Calculated properties

r²SCAN+rVV10 predicts that an isolated Pt adatom on Mo(110) has a shortest distance to an Mo atom at the most stable adsorption site of 2.51 Å, a Δz from the clean surface's topmost atom, at the most stable binding site of 1.89 Å, a Bader charge at the most stable site of -0.81 e and an absolute value of the Hirshfeld-projected spin moment on the adatom, most stable site of 0.00 Bohr magnetons.